Computed values

beta-gallium sesquioxide [C2/m, monoclinic], Be_Ga–In_Ga, charge 0, spin 1/2, on the Ga site with 4 O at a mean 1.84 Å and the Ga site with 6 O at a mean 2.00 Å, about C1 symmetry, nucleus: Ga with 6 O at 1.91 to 2.10 Å, 2.1 Å from the atom with the most spin / r2SCAN on HSE06 geometries (remark: the isotropic part lacks core polarization; in a test radical the isotropic part was over 25% off the all-electron value) / isotropic ⁶⁹Ga hyperfine coupling a -43.8 MHz / axial ⁶⁹Ga hyperfine coupling b (A∥ = a + 2b) -0.88 MHz
gallium mononitride, Sn_Ga–Vac_Ga, charge +1, spin 3/2, about Cs symmetry, nucleus: Ga with 4 N at 1.93 to 1.95 Å, 1.93 Å from the atom with the most spin, mean of 2 alike, the lower in isotropic coupling's size of 2 such / PBEsol on HSE06 geometries (remark: the ground state is unsure; the isotropic part lacks core polarization) / isotropic ⁶⁹Ga hyperfine coupling a -30.6 MHz / axial ⁶⁹Ga hyperfine coupling b (A∥ = a + 2b) 0.58 MHz